DFT results

PBE0 gives CaSc2O4 (Cmcm) a magnetization M of 0.00 μ_B/atom.
r2SCAN predicts that the (11-3) surface of AgAl3As2Te2 (Cm) has a γ_surf of 0.43 J/m2.
r2SCAN predicts that OsPt3Sc4 (P4/mmm) has a ΔEf of -1.12 eV/atom.
r²SCAN+D4 gives NbOF3 (P212121) an elastic shear modulus of 30 GPa and a Young modulus of 71 GPa.
r2SCAN gives AuCa2Rh3 (R-3m) a cell volume per atom of 18.4 Å³/atom.
phonons at Γ and the response to a field (r²SCAN) gives BiO3Sr (R3) a DC dielectric constant specified in the AMSET settings of 22.1 and an effective phonon energy for polar optical scattering of 50 meV.
r2SCAN predicts that Ba3NaO21Ta3Ti5 (Cmc21) has an elastic shear modulus of 77 GPa and a Young modulus of 197 GPa.
r2SCAN predicts that Ag2CaS4Sn (P-42m) has a largest principal value of the r2SCAN BTE lattice thermal conductivity tensor at 300 K of 0.78 W/(m·K).
r2SCAN predicts that FeGeMn4 (C2/m) (spin-paired calculation) has a density of 8.90 g/cm3, a cohesive energy per atom of 3.10 eV/atom and an electronic DOS g(EF) of 1.138 per eV per atom.
r2SCAN gives the Ni8Si (211) surface (I4/mmm) a γ_surf of 2.38 J/m2.
r²SCAN+rVV10 gives the chalcopyrite lithium gallium ditelluride (101) surface (I-42d) a γ_surf of 0.47 J/m2.
Ziman's formula (on r²SCAN's electron-phonon coupling, with PBEsol's spin-orbit correction) predicts that hafnium indium carbide MAX phase has a temperature coefficient of resistivity (TCR) due to electron-phonon scattering at 300 K of 0.385 % per K.
Boltzmann equation in r²SCAN+U gives CoNi2O8P2 (P21) a relative contribution of phonon coherences to the lattice thermal conductivity at 300 K (BTE, r2SCAN+U) of 6.05 % and a r2SCAN+U BTE mode-averaged phonon linewidth normalized by frequency at 300 K of 1.70 %.
derived from displacements and Berry phases for the dielectric response (r²SCAN+U) predicts that CoMnV4O12 (C2) has a frequency of the softest polar mode of 83 cm-1.
r²SCAN's bands fitted to HSE06's (with spin-orbit coupling) predicts that dicadmium stannate (Cd2SnO4) (Pbam) has an electronic band gap used (HSE06 hybrid functional, spin-orbit effects included) of 2.05 eV.
r2SCAN gives the (31-1) surface of TaNbC2 (C2/m) a vacuum work function of 3.59 eV.